[DFT (PBEsol)] yttrium hypocarbide, (11-20)-oriented film, ≈7 Å thick, Y → Ti substitution at the outermost Y sites: calculated band gap = 0.00 eV
[DFT (LDA)] ZnCd3S4 (zinc cadmium sulfide) (#215): volume = 22.6 Å³/atom
[r2SCAN+rVV10] MoGeSi (#43) (remark: doubtful: it includes the strain energy of another functional's geometry): formation energy = -0.17 eV/atom
[MACE-MPA-0 (machine-learned potential)] Sn4GeS3Te2 (R3m), (010) surface, 4.2 Å film: surface energy = 0.10 J/m2
[DFT (PBEsol)] InAlS3 (indium aluminum sulfide) (#161): hole mass (harmonic mean over directions) = 0.652 m_e, shear modulus (Hill average) = 39.37 GPa, Young's modulus (Hill average) = 102.8 GPa, elastic constant C11 = 154.0 GPa, elastic constant C12 = 72.56 GPa, elastic constant C13 = 52.02 GPa
[TPSS] SrSnN2 (strontium tin nitride) (#129): calculated band gap = 0.54 eV
[DFT (r2SCAN)] GeSi3O8 (P2/m), Ga substituting for Si (site 2 of 2), 1 in 12: substitution energy = 4.40 eV
[DFT (r2SCAN)] CdHg3Te4 (P-43m), Li substituting for Cd, 1 in 4: substitution energy = -0.37 eV
[DFT (r2SCAN)] ReMoS2Te2 (#44), neutral v_Te (next to 2 Mo and 1 Re), 24 atoms per supercell, pure elements as reference: formation energy = 1.76 eV
[PET-MAD-S 1.6 (machine-learned potential)] Ge5Si (#44), (010) facet, 12.1-Å-thick slab passivated with hydrogen: surface energy relative to the bulk and H2 molecules = 0.441 J/m²
[DFT (PBEsol)] fcc cobalt metal, (111) facet, slab thickness = 22.0 Å: work function = 5.18 eV [experiment: Co (fcc, Fm-3m): work function 5 eV]
[DFT (PBE)] Hf3WO8 (Cmmm): lattice constant a = 6.823 Å, lattice constant b = 6.905 Å, lattice constant c = 6.342 Å, density = 9.418 g/cm³, mean distance to the nearest neighbour = 2.055 Å, shortest distance between two atoms = 2.024 Å
[DFT (r2SCAN)] TiMoS2Te2 (P3m1): density of states within about 0.4 eV of the Fermi level = 0.346 states/eV per atom
[hybrid DFT (HSE06)] rock-salt GaN (Fm-3m), (001) surface, 8.5 Å film: electron affinity = 3.99 eV [experiment: GaN (wurtzite, P63mc): electron affinity 4.1 eV (298 K)]
[HSE06@PBE] common salt, (110) facet, slab thickness = 4.0 Å: electron affinity = 1.76 eV [experiment: NaCl (Fm-3m): electron affinity 0.5 eV]
[HSE06@PBE] rock-salt yttrium(III) nitride (#225), (001) facet, slab thickness = 17.2 Å: electron affinity = 2.63 eV
[rigid-ion Morse (force field)] SnSi2GeO8 (#1): elastic Debye temperature = 300.4 K
[DFT (PBE)] C11b NbSi2 (I4/mmm), (100) surface, 8.2 Å film: work function = 4.45 eV [experiment: NbSi2 (P6222): work function 4.34 eV]
[MACE-MPA-0 (machine-learned potential)] Mg3Se2S (#36): formation energy = -1.31 eV/atom
[DFT (LDA)] ZrCs2PAs (#71), (010) facet, slab thickness = 10.7 Å (remark: doubtful: it includes the strain energy of another functional's geometry): surface energy = 0.38 J/m2
[PBE+D3(BJ)] Hf3Ti2Se6Te4 (P3m1), neutral Hf vacancy (site 2 of 3), 45-atom cell, from the pure elements: formation energy = 6.71 eV
[MACE-MPA-0 (machine-learned potential)] Rb2H4ZnCdO2I6 (#1): bulk modulus = 6 GPa
[PBE0@PBE] zinc-blende tin monocarbide (#216), (110) facet, 5.3-Å-thick slab passivated with hydrogen: ionization potential = 5.51 eV
[PBE+D3(BJ)] SbBiSeTe2 (#160), 2D sheet, layer count 2: mean distance to the nearest neighbour = 3.013 Å, height between the outermost atoms = 17.05 Å, mean spacing of the layers = 9.899 Å